* tetragonal CaCuPtGe$_2$ (space group I$\bar{4}$m2), (100)-oriented surface, 6.3 Å thin film: r2SCAN+SOC (remark: doubtful: it includes the strain energy of another functional's geometry) surface energy 1.08 J m⁻²
* PbZrF6 (space group Cmme), (110) surface, 12.5 Å film: PBEsol surface energy 0.32 J m⁻²